- La2SnO5(100) surface [Pbam, #55], 9.8 Å thick layer: TASK E_vac − E_CBM 2.18 eV
- Hf2Zn3Al3 [Pmmm, #47], Ni(Zn) (next to 4 Al, 4 Hf and 4 Zn), 1 of 12 replaced: HSE ΔE_sub 0.09 eV
- ScGaAl2O6 [P-3m1], (10-10) surface, 5.4 Å film: HSE E_vac − E_CBM 3.57 eV
- Cr8Rh [I4/mmm], neutral Cr vacancy (14-fold site), 27-atom cell, Rh-rich: MACE-MPA-0 (machine-learned potential) energy of formation 2.77 eV
- L12 TiIr3, Ta(Ti), 1 of 8 replaced: HSE ΔE_sub -0.17 eV
- Ga5AlP6 [Pmm2, #25], Al(P)× (site 2 of 4), 24-atom simulation cell, with respect to the elemental phases: MACE-MPA-0 (machine-learned potential) energy of formation 1.95 eV
- MnS6F2 [C2/m, #12], two-dimensional structure, N = 2 layers: LDA (remark: not the ground state) cleaving energy 0.39 J m⁻²
- Hf15B3C2N10 [Cm, #8], distant pair: r2SCAN+SOC DOS near E_F (about ±0.4 eV) 0.210 states/eV per atom
- Sc2Pd2Sn [P4/mbm, #127], Pb(Sn), 1 of 6 replaced: HSE DOS near E_F (about ±0.4 eV) 0.440 states/eV per atom
- Zr5Ti3Se8 [Cm]: GGA-PBEsol E_form -1.30 eV/atom
- TiTaWAl [F-43m, #216], Zr(Ti), 1 of 8 replaced: GGA-PBEsol DOS near E_F (about ±0.4 eV) 0.630 states/eV per atom
- Pb3Ti2SnO9 [Pmm2, #25]: HSEsol calculated widest band gap in the vicinity of the Fermi level 3.166 eV, calculated HOMO-LUMO gap 3.166 eV
- Ti2TaW2Mo4 [C2/m, #12]: r2SCAN+SOC DOS near E_F (about ±0.2 eV) 0.735 states/eV per atom
- HgBiAs [P3m1, #156], V(Hg)×, calculated in a cell of 27 atoms: r2SCAN+SOC DOS near E_F (about ±0.4 eV) 0.253 states/eV per atom
- CaLaZn [I4mm, #107]: r²SCAN E_form -0.19 eV/atom
- Co3Si [P6_3/mmc, #194], Ag(Co), 1 of 18 replaced: GGA-PBEsol ΔE_sub 2.11 eV